{"compound": "Sn2Se3S", "space_group": "Pm", "method": "r2SCAN+rVV10", "calculated energy band gap [eV]": 0.98}
{"compound": "TlKF3", "space_group": "P-1", "method": "HSE", "calculated energy band gap [eV]": 3.80}
{"compound": "Ba3V4P6O24", "space_group": "P21", "method": "HSE", "calculated energy band gap [eV]": 3.09}
{"compound": "CoNi4Cu", "space_group": "P4/mmm", "method": "HSE", "calculated energy band gap [eV]": 0.00}
{"compound": "FeTaSi", "space_group": "Pnma", "method": "r²SCAN", "calculated energy band gap [eV]": 0.00}
{"compound": "SnAu3Y2", "space_group": "Pmm2", "method": "r²SCAN", "calculated energy band gap [eV]": 0.00}
{"compound": "Li3GeF7", "space_group": "Cm", "method": "HSE", "calculated energy band gap [eV]": 8.01}
{"compound": "CrTl2Cl4", "space_group": "I4/mmm", "method": "HSE", "calculated energy band gap [eV]": 0.60}
{"compound": "K3La3PuO8", "space_group": "R-3m", "method": "HSE", "calculated energy band gap [eV]": 3.15}
{"compound": "FrSH", "space_group": "I4/m", "method": "HSE", "calculated energy band gap [eV]": 4.32}
{"compound": "TiSr2F7", "space_group": "P21/c", "method": "r2SCAN+U", "calculated energy band gap [eV]": 1.98}
{"compound": "Pt2Pd5Fe4", "space_group": "C2/m", "method": "r²SCAN", "calculated energy band gap [eV]": 0.00}
{"compound": "RbTl2ZnCl5", "space_group": "I4/mcm", "method": "HSE", "calculated energy band gap [eV]": 4.12}
{"compound": "RbTa3O12Te2", "space_group": "Pbcm", "method": "HSE", "calculated energy band gap [eV]": 4.36}
{"compound": "SnZn2Na4Ge", "space_group": "Amm2", "method": "r²SCAN", "calculated energy band gap [eV]": 0.00}
{"compound": "Zn4CuNi7", "space_group": "P-1", "method": "r²SCAN", "calculated energy band gap [eV]": 0.00}